DFT results

[hybrid DFT (HSE06)] Ta₄CrW₃N₄ (I4mm), (001) plane strained biaxially by -1.5%: calculated band gap = 0.0 eV
[B3PW91] wurtzite-kesterite Ag₂ZnSiS₄, +0.5% uniaxial deformation along [001]: calculated smallest direct gap = 3.370 eV [expt.: unstrained Ag2ZnSiS4 (monoclinic, Pc): band gap 3.28 eV (direct)]
[TPSS] Ba2MgB2O6 (R-3m): hole mass (harmonic mean over directions) = 1.295 m_e
[PBEsol+DMFT] ScNiO₃ (Pnma): largest lasting moment of a d shell in the paramagnet = 0.687 μB, largest instantaneous moment of a d shell = 1.382 μB, mass enhancement of the quasiparticles = 2.887
[DFT (r2SCAN)] Tl₄O₅Te (I4/m): volume = 19 Å³ per atom
[mTASK] Au₆InSn (P6̄m2): density of states within about 0.2 eV of the Fermi level = 0.300 states/eV per atom
[AM05] SnSi₄CGe₄ (I4̄m2), +2.25% [110]/[001] shear strain: density of states within about 0.2 eV of the Fermi level = 0.161 states/eV per atom
[hybrid DFT (HSE06)] BaAg2IrF8 (P2/m), +4.5% biaxial strain in the (100) plane: net moment = 0.1 μB per atom
[hybrid DFT (HSE06)] Sr₃RhC₃P₂N (Pm): calculated smallest direct gap = 0.822 eV, hole mass (harmonic mean over directions) = 0.592 m_e
[DFT-LDA] ordered Zr₀.₅Ti₀.₅Ag₄ (C2/m) (remark: doubtful: it includes the strain energy of another functional's geometry): energy of formation = 0.0 eV per atom
[DFT (r2SCAN)] BaCuZn₂ (Cmcm), (100) plane strained biaxially by +2%: longest distance from Ba to its first shell of neighbours = 3.232 Å, strain normal to the (100) plane = -1.373 %
[DFT (r2SCAN)] SrCu₂GeSe₄ (P3₂21), in the unit cell of SrCu₂GeS₄: median energy of the optical transitions = 4.801 eV
[DFT (PBEsol)] BaLaMn₂S₅ (P4/mmm), (001) plane strained biaxially by +1.5%: lattice constant a = 4.749 Å, lattice constant c = 8.736 Å, density = 4.606 g/cm³, mean distance to the nearest neighbour = 2.533 Å, shortest distance from S to its first shell of neighbours = 2.304 Å, longest distance from S to its first shell of neighbours = 2.393 Å
[DFT (PBEsol)] Au4Li3 (Immm): volume = 15 Å³ per atom
[DFT (PBEsol)] BeHg₃Te₄ (I4̄2m): shear modulus (Hill average) = 18.07 GPa, Young's modulus (Hill average) = 47.92 GPa, elastic constant C11 = 61.10 GPa, elastic constant C12 = 38.44 GPa, elastic constant C13 = 38.37 GPa, elastic constant C33 = 60.09 GPa
[vdW-DF2] MgRh₂S₄ (Fd3̄m): hole mass (harmonic mean over directions) = 2.164 m_e, shear modulus (Hill average) = 34.52 GPa, Young's modulus (Hill average) = 91.05 GPa, elastic constant C11 = 117.6 GPa, elastic constant C12 = 66.87 GPa